First-principles data

melt-quenched amorphous Ge–Sb–Se (15 at.% Ge, 34 at.% Sb and 51 at.% Se) | r²SCAN with HSE06's shift (remark: a learned potential made the glass; this method failed a lab check: Tauc gap, between like materials) | theoretical optical band gap Eg from the Tauc plot 0.973 eV
melt-quenched amorphous silicon phosphorus oxide (P/(Si+P) = 0.23) | r²SCAN with HSE06's shift (remark: a learned potential made the glass) | theoretical optical band gap Eg from the Tauc plot 7.883 eV | refractive index at a wavelength of 633 nm 1.489
melt-quenched amorphous AlTaOx (Al:Ta = 63:37) | r²SCAN with HSE06's shift (remark: a learned potential made the glass) | theoretical optical band gap Eg from the Tauc plot 5.069 eV | refractive index at a wavelength of 633 nm 1.843
melt-quenched amorphous TaSiHfAlOx (Ta:Si:Hf:Al = 48:23:20:9) | r²SCAN with HSE06's shift (remark: a learned potential made the glass) | theoretical optical band gap Eg from the Tauc plot 4.965 eV | refractive index at a wavelength of 633 nm 1.909
melt-quenched amorphous Hf-Al-Si-Zr-O-N (cation ratio Hf:Al:Si:Zr = 44:29:17:10, N/(N+O) = 0.19) | r²SCAN with HSE06's shift (remark: a learned potential made the glass) | theoretical optical band gap Eg from the Tauc plot 4.264 eV | refractive index at a wavelength of 633 nm 1.993
melt-quenched amorphous Ag–Si–Te–Se (13 at.% Ag, 10 at.% Si, 67 at.% Te and 10 at.% Se) | r²SCAN with HSE06's shift (remark: a learned potential made the glass; this method failed a lab check: Tauc gap, between like materials) | theoretical optical band gap Eg from the Tauc plot 0.551 eV
amorphous Hf56Ta20Si14La10 oxide | r²SCAN with HSE06's shift (remark: a learned potential made the glass) | theoretical optical band gap Eg from the Tauc plot 5.242 eV | refractive index at a wavelength of 633 nm 1.994
melt-quenched amorphous YHfLaSiOx (Y:Hf:La:Si = 62:16:13:9) | r²SCAN with HSE06's shift (remark: a learned potential made the glass) | theoretical optical band gap Eg from the Tauc plot 5.533 eV | refractive index at a wavelength of 633 nm 1.967